{"formula": "hexagonal lanthanum oxide", "case": "vanadium at the lanthanum position, charge +1, spin 1/2, about Cs symmetry, nucleus: La with 7 O at 2.37 to 2.72 Å, 3.97 Å from the atom with the most spin, mean of 2 alike", "xc": "hybrid DFT (HSE06)", "remark": "hardly checked against measurements for such a metal; the isotropic part lacks core polarization", "¹³⁹La isotropic hyperfine coupling constant [MHz]": -2.63, "¹³⁹La dipolar hyperfine term A_dip (A∥ = A_iso + 2A_dip) [MHz]": -0.26}